KCaBiBr6 (P-31c); r2SCAN+rVV10; distance to the next valence band 0.00 eV